DFT results

When B2 Ho1 Ru2(110) surface (space group No. 70) is calculated with r2SCAN meta-GGA, the work function is 4.71 eV.

When Al1 Sc3 Zn2(110) surface (space group No. 65) is calculated with r2SCAN+rVV10, the work function is 3.72 eV.